Simulation summary

Calculations on cubic CaIn5O8 in F-43m, #216 with MACE-MPA-0 (machine-learned potential) yield a polycrystalline longitudinal sound velocity of 5.229 km/s, an isotropic aggregate VS of 2.539 km/s and a Debye temperature (elastic) of 345.8 K.

Calculations on tetragonal Fe5BSi2 in I4/mcm, #140 with DFT-PBEsol yield a net spin moment of 1.0 μB per atom.

With rev-vdW-DF2, we obtain for W3In in P4/mmm a V/N of 17 Å3/atom.

Calculations on trigonal Ti5TaSiC3 in P3m1, #156 with DFT-HSE06 yield a density of states within about 0.2 eV of the Fermi energy of 0.361 states/eV per atom.

Calculations on rhombohedral Mg4Pt2PdAu in R-3m, #166 with EAM (force field) yield a V/N of 18 Å3/atom.

With BEEF-vdW, we obtain for orthorhombic CdGa3 in Cmmm, #65 (remark: doubtful) an average electron speed at the Fermi level of 11.08 10⁵ m/s.

Calculations on trigonal cesium hexafluororhenate(IV) in P-3m1, #164 with rSCAN yield a calculated band gap of 3.0 eV.

Calculations on cubic MgMnAu2 in Fm-3m, #225 with WC yield a net spin moment of 1.0 μB per atom.

Calculations on orthorhombic vanadium ditelluride in Pnnm, #58 with PET-OMat-S (machine-learned potential) (remark: not the ground state) yield a heat of formation of -0.3 eV/atom.

Calculations on monoclinic indium tantalate with vdW-DF2 yield a harmonic mean of the directional hole effective masses of 2.048 m_0.

With DFT-r2SCAN, we obtain for orthorhombic CrAu2 in Pnma, #62 (remark: not the ground state) a polycrystalline longitudinal sound velocity of 3.415 km/s, an isotropic aggregate VS of 1.509 km/s and a Debye temperature (elastic) of 197.0 K.

With DFT-PBEsol, we obtain for hexagonal Ni7Ag2 in P-62m, #189 (same cell size and shape as Ni7Cu2) a net spin moment of 0.4 μB per atom.